DFT results

Formula & Space group & Case & Functional & Theoretical E$_{gap}$ [eV] \\
\hline
Rh3ReAs4 & Pm & +2% biaxial strain in the (001) plane, other dimensions held & HSE & 0.00 \\